When interstitial-type H defect near the interface of a monoclinic HfO2(001) layer on non-crystalline SiO2 (1.6 Å from interface 1 in a-SiO2, bonded to 1 O for q = +1 and to 1 Si for q = -1) is calculated with HSE06 (remark: one site in one model; a metastable level; includes a wider rearrangement of the stack; the H stays a proton, with its electrons on the stack's own atoms; this method missed its lab check; includes rebonding), the vertical 0→-1 transition level above the VBM of monoclinic HfO2 is 5.94 eV, the structural relaxation energy after vertical charging, q = 0 to q = -1 is 2.77 eV, the vertical -1→0 transition level above the VBM of monoclinic HfO2 is 0.40 eV, the structural relaxation energy after vertical charging, q = -1 to q = 0 is 2.77 eV and the configuration-coordinate difference ΔQ between the 0 and -1 charge states is 4.2 amu^½ Å.